trigonal ordered Ba0.5Ca0.5AuAs (11-20) surface in P-3m1, film thickness 6.7 Å / HSEsol+SOC / electron affinity: 3.8 eV
AuSn in Pnma / DFT-HSE06 / DOS within ~0.2 eV of EF: 0.399 states/eV per atom
Rb2PtAs2 in C2/c, neutral Li interstitial, 30-atom cell / r²SCAN+D3(BJ) / net μ_spin per cell: 1 Bohr magnetons / largest local spin magnetic moment μ_spin: 0.152 Bohr magnetons
orthorhombic Co1 Ir3 Si2 in Pmc2_1 / DFT-HSE06 / magnetization M: 0.2 μB per atom
orthorhombic Al5 Ga1 Ni6 in Cmmm / DFT-HSE06 / DOS within ~0.4 eV of EF: 0.309 states/eV per atom
A15 AlMo$_3$, Bi replacing Al, on 1 of 8 sublattice sites / DFT (LDA) / DOS within ~0.4 eV of EF: 0.484 states/eV per atom
rhombohedral As1 Cu1 S1 Si1 (11-20) surface in R3m, film thickness 9.4 Å / v2-sregTM / electron affinity: 4.8 eV
orthorhombic Mo1 O4 Sr1 (1 0 0) surface in Cmcm, film thickness 3.8 Å / DFT-HSE06 / calculated VBM–CBM gap: 6.0 eV
SnGe2Si7 in Imm2, neutral Si-on-Ge antisite (next to 2 Si and 2 Sn), 50-atom cell / DFT-HSE06 / calculated width of the largest electronic gap close to EF: 0.695 eV / calculated highest occupied to lowest unoccupied eigenvalue gap: 0.695 eV
orthorhombic Mo2 Ru5 W1 in Fmm2, W_Ru⁰ defect (site 1 of 3), 32 atoms per supercell, pure elements as reference / GAM (remark: doubtful: it includes the strain energy of another functional's geometry) / defect formation energy: 1.0 eV
tetragonal Be1 Hg1 S2 in I-42d / DFT-r2SCAN / lattice parameter a: 5.488 angstrom / c-axis length: 10.24 angstrom
tetragonal As1 La1 O1 Rh1 in P4/nmm / DFT-PBEsol / elastic tensor component C33: 117.1 GPa / elastic tensor component C44: 50.98 GPa / Poisson's ratio (Hill): 0.295 / polycrystalline longitudinal elastic wave velocity vl: 4.577 km/s / polycrystalline transverse sound velocity: 2.467 km/s / Debye characteristic temperature from elastic data: 315.2 K